Simulation summary

RPBE//r2SCAN+rVV10 predicts that the reaction O-SiMe3* + WF6 → O-WF5* + SiMe3F (inhibitor's displacement; following O-H* + SiMe3(NMe2) → O-SiMe3* + HNMe2; the grafted Si is bonded to one O of the surface) on α-cristobalite SiO2(101) with 4.9 Q3 silanols (single Si-OH) per nm² (surface supercell of 1.63 nm²) (remark: not checked against measurements) has an adsorption energy of the reactant before it reacts (negative values mean binding) of 0.29 eV, an energy of the separated products relative to the separated reactants of -0.40 eV, a reaction energy from separated reactants to adsorbed products, before desorption of 0.01 eV and an energy cost of desorbing the gaseous product from the surface of -0.41 eV.

RPBE//r2SCAN+rVV10 gives the etch step (*Si)2(*SiF)SiF + HF(g) → (*Si)2SiF2 + *SiHF (HF breaking the Si-Si dimer bond; biaxially strained by -2%) on fluorine-passivated Si(100)-2×1 surface with one fluorine atom on each dimer atom (in-plane cell area of 1.14 nm²) (remark: not checked against measurements) a ΔE_ads prior to reaction (< 0 when bound) of 0.03 eV and a reaction energy from separated reactants to product of -0.78 eV.

HSE06-D3(BJ)//r2SCAN+rVV10 with a ωB97M-V cluster correction gives the etch step (*Ge)(*Si)GeCl2 + Cl2(g) → (*Si)GeCl3 + *GeCl (Cl2 breaking the Ge-Ge back bond; once the site has reacted with 1 Cl2) on (100)-oriented Si0.5Ge0.5 with a 2×1 surface whose dimer atoms each carry one Cl (at the Ge that starts bonded to Cl at 2.18, Cl at 2.27, Si at 2.44 and Ge at 2.52 Å, whose 2.52 Å bond breaks, 1.22 nm² cell) (remark: not checked against measurements; includes the strain of a crowded layer; one random arrangement of the alloy) a ΔE_ads prior to reaction (< 0 when bound) of -0.10 eV and a reaction energy from separated reactants to product of -1.87 eV.

r2SCAN+rVV10 predicts that the etch step CH2F2(g) → CH2F (on 1 O) + F (on 1 Zr) (CH2F2 breaking its C-F bond) on clean monoclinic ZrO2(-111) surface (in-plane cell area of 1.33 nm²) (remark: not checked against measurements) has a ΔE_ads prior to reaction (< 0 when bound) of -0.84 eV and a reaction energy from separated reactants to product of -2.13 eV.

HSE06-D3(BJ)//r2SCAN+rVV10 predicts that the etch step (*N)2(*NH)Si(OH) + HF(g) → (*N)2SiF(OH)···*NH2 (HF adding across the Si-N back bond (to *NH)) on β-Si3N4(0001) (OH: 6.0 nm⁻², NH: 6.0 nm⁻²) (in-plane cell area of 1.50 nm²) (remark: not checked against measurements; the surface is metastable, as it has a lower form) has a ΔE_ads prior to reaction (< 0 when bound) of -0.52 eV and a reaction energy from separated reactants to product of 0.50 eV.

r2SCAN+rVV10 predicts that the reaction SiH4(g) → SiH3* + H* (dissociative adsorption) at two neighbouring top atoms (bare C and bare C) on 4H-SiC (000-1) surface with the remaining sites H-covered (surface supercell of 0.98 nm²) (remark: not checked against measurements) has an adsorption energy of the reactant before it reacts (negative values mean binding) of -0.26 eV and a reaction energy relative to the separated reactants of -4.32 eV.

ωB97M-V//r2SCAN+rVV10 predicts that the etch step CHF3(g) → CHF2 (on 1 O) + F (on 1 Ga) (CHF3 breaking its C-F bond) on bare amorphous InGaZnO4 (1.16 nm² cell) (remark: not checked against measurements; one patch of a glass that a learned potential made) has a ΔE_ads before reaction (negative if bound) of -0.74 eV and a reaction energy from the separated reactants to the product of -1.97 eV.

ωB97M-V//r2SCAN+rVV10 predicts that the reaction O-H* + Hf(MeCp)2Me(OMe) → O-Hf(MeCp)2Me* + MeOH (first ligand exchange) on hydroxylated monoclinic HfO2(-111) with 2.3×10¹⁴ cm⁻² terminal and 2.3×10¹⁴ cm⁻² bridging OH groups (surface supercell of 1.31 nm²) (remark: not checked against measurements) has an adsorption energy of the reactant before it reacts (negative values mean binding) of -1.68 eV, an energy of the separated products relative to the separated reactants of -1.16 eV, a reaction energy from separated reactants to adsorbed products, before desorption of -1.40 eV and an energy cost of desorbing the gaseous product from the surface of 0.24 eV.

HSE06-D3(BJ)//r2SCAN+rVV10 predicts that the reaction O-H* + SiMe3(NMe2) → O-SiMe3* + HNMe2 (first ligand exchange) on AlN(10-10) with full OH coverage of the surface Al sites and full H coverage of the surface N sites (one per site) (surface supercell of 0.93 nm²) (remark: not checked against measurements) has an adsorption energy of the reactant before it reacts (negative values mean binding) of -0.78 eV, an energy of the separated products relative to the separated reactants of -1.03 eV, a reaction energy from separated reactants to adsorbed products, before desorption of -1.33 eV and an energy cost of desorbing the gaseous product from the surface of 0.30 eV.

rev-vdW-DF2//r2SCAN+rVV10 gives the reaction OH* + aniline → NHPh* + H2O (surface group's replacement) on bixbyite-structure In2O3(111) surface hydroxylated with 3.4 bridge-bonded OH per nm² (surface supercell of 1.78 nm²) (remark: not checked against measurements) an adsorption energy of the reactant before it reacts (negative values mean binding) of -1.30 eV and an energy of reaction from isolated reactants to isolated products, at the best site identified of -0.08 eV.

r2SCAN+rVV10 predicts that the reaction Ge2H6(g) + H* → GeH3* + GeH4(g) (exchange with a surface group; the molecule's Ge atom gives one of its own H atoms to the leaving group, and takes the surface's) at a surface Ge atom on H-terminated Ge(111) (surface supercell of 1.25 nm²) (remark: not checked against measurements) has an adsorption energy of the reactant before it reacts (negative values mean binding) of -0.21 eV, an energy of the separated products relative to the separated reactants of -0.29 eV, a reaction energy from separated reactants to adsorbed products, before desorption of -0.42 eV and an energy cost of desorbing the gaseous product from the surface of 0.13 eV.

r2SCAN+rVV10 predicts that the reaction HfCl4 → HfCl3* + Cl* (dissociative adsorption) on bare GaAs film surface, (110) orientation (surface supercell of 1.35 nm²) (remark: not checked against measurements) has an adsorption energy of the reactant before it reacts (negative values mean binding) of -1.18 eV and a reaction energy relative to the separated reactants of -0.79 eV.

HSE06-D3(BJ)//r2SCAN+rVV10 predicts that the ligand transfer O* + SiF4 → O-SiF3* + F*, which hands F to a top Ga atom (originally bonded to 3 O) on bare β-Ga2O3(010) (1.37 nm² cell) (remark: not checked against measurements; the surface is metastable, as it has a lower form) has a ΔE_ads before reaction (negative if bound) of -2.00 eV, a reaction energy from the separated reactants to the product of -2.11 eV and a reaction energy relative to the separated reactants, at the most favorable site found of -2.60 eV.